DFT results

At the HSE06 level, RaGaAs(112̄0) (space group P3m1) (13.1 Å film) shows a calculated minimum direct energy gap of 0.810 eV.